Computed values

| crystal | space group | system | method | remark | result |
|---|---|---|---|---|---|
| orthorhombic Bi2Se3 | Pnma | (001) face, slab thickness = 22.9 Å | PBE+D4 | - | IP 5.4 eV |
| FeB-type LaSi | - | (010) face, slab thickness = 4.0 Å | WC | doubtful: it includes the strain energy of another functional's geometry | surface formation energy 1.1 J m-2 |
| beta-GaSe | P63/mmc | I substituting for Se, under +2.4% of biaxial strain in the (0001) plane, 1 in 16 | PBE+D3 | doubtful: the cell isn't fully relaxed | substitution energy 1.1 eV |
| NiS2 | Pnma | (001) face, slab thickness = 11.1 Å | PET-OMat-S (machine-learned potential) | - | surface formation energy 0.3 J m-2 |